First-principles data

* monoclinic Ge2BiSbSe5 (Cm, #8): mBJ mean electron mass 0.20 m_e